At the DFT (PBEsol) level, the neutral Nb vacancy (V_Nb) in NbTa2Sb (space group P42/mmc, No. 131) (supercell size: 32 atoms) shows a D(E) averaged from about 0.4 eV below to about 0.4 eV above EF of 0.621 states/eV per atom. According to AM05, a neutral Mn-on-Ge antisite defect (Mn_Ge) in inverse Heusler CoMn2Ge (supercell size: 32 atoms) (remark: doubtful) has a D(E) averaged from about 0.4 eV below to about 0.4 eV above EF of 0.814 states/eV per atom, a spin polarization ratio near the Fermi energy of 56.98 %, a total magnetic moment per cell of 27.12 μB and a maximum local spin moment of 3.031 μB. At the DFT (PBEsol) level, GaInCoY2 (space group Cm, No. 8) shows a D(E) averaged from about 0.4 eV below to about 0.4 eV above EF of 0.751 states/eV per atom. At the HSE03 level, Mg5Au6Ga (space group C2/m) (remark: doubtful) shows a D(E) averaged from about 0.4 eV below to about 0.4 eV above EF of 0.287 states/eV per atom. At the r2SCAN meta-GGA level, the neutral Mo vacancy (V_Mo) (site 2 of 3) in AgMo5 (space group C2/m, No. 12) (supercell size: 36 atoms) shows a D(E) averaged from about 0.4 eV below to about 0.4 eV above EF of 0.679 states/eV per atom. At the DFT-LDA level, the neutral P vacancy (V_P) (3-fold site) in Ni3La2P4 (space group P-4m2, No. 115) (supercell size: 36 atoms) shows a D(E) averaged from about 0.4 eV below to about 0.4 eV above EF of 0.443 states/eV per atom. According to DFT-LDA, Al6Co5Fe (space group Cmmm, No. 65) has a D(E) averaged from about 0.4 eV below to about 0.4 eV above EF of 0.444 states/eV per atom. At the DFT (PBEsol) level, an Al-for-Ni substitution (Al_Ni) (site 1 of 2) in Ni2Ti (space group P63/mmc, No. 194) (site fraction 1/24) shows a D(E) averaged from about 0.4 eV below to about 0.4 eV above EF of 1.309 states/eV per atom. According to r²SCAN+D4, the neutral Ca vacancy (V_Ca) in Ag2CaSr2 (space group P4/mbm, No. 127) (supercell size: 30 atoms) has a D(E) averaged from about 0.4 eV below to about 0.4 eV above EF of 0.641 states/eV per atom. At the HSE06 hybrid DFT level, the neutral Cu vacancy (V_Cu) in CuZr4Mg (space group P4/mmm, No. 123) (supercell size: 24 atoms) shows a D(E) averaged from about 0.4 eV below to about 0.4 eV above EF of 0.609 states/eV per atom. At the HSE06 hybrid DFT level, a Zn-for-Mg substitution (Zn_Mg) in Rh2MgSi (space group P4/mmm, No. 123) (site fraction 1/8) shows a D(E) averaged from about 0.4 eV below to about 0.4 eV above EF of 0.275 states/eV per atom. According to r²SCAN+D3(BJ), an In-for-Pt substitution (In_Pt) in PtTiSe3Te (space group P3m1, No. 156) (site fraction 1/4) has a D(E) averaged from about 0.4 eV below to about 0.4 eV above EF of 0.448 states/eV per atom. At the HSE06 hybrid DFT level, a neutral vanadium-on-Ti antisite defect in V2Ti2C3N (space group R-3m, No. 166) (supercell size: 32 atoms) shows a D(E) averaged from about 0.4 eV below to about 0.4 eV above EF of 0.353 states/eV per atom. At the HSE06 hybrid DFT level, AgPt3 (space group P-6m2, No. 187) shows a D(E) averaged from about 0.4 eV below to about 0.4 eV above EF of 0.700 states/eV per atom. At the r2SCAN meta-GGA level, Mg2AgAuO4 (space group Cmmm) shows a D(E) averaged from about 0.4 eV below to about 0.4 eV above EF of 0.292 states/eV per atom, a Hill-averaged shear modulus GH of 57.54 GPa, a modulus of elasticity (Hill average) of 152.4 GPa, a Poisson's ratio (Voigt–Reuss–Hill average) of 0.325, a polycrystalline P-wave velocity of 5.496 km s⁻¹ and a transverse elastic wave velocity in the polycrystal of 2.801 km s⁻¹. At the DFT-LDA level, the neutral Al vacancy (V_Al) (next to 6 Al, 4 Pt and 4 Ru) in Al4Pt2RhRu (space group P4mm, No. 99) (supercell size: 32 atoms) shows a D(E) averaged from about 0.4 eV below to about 0.4 eV above EF of 0.362 states/eV per atom.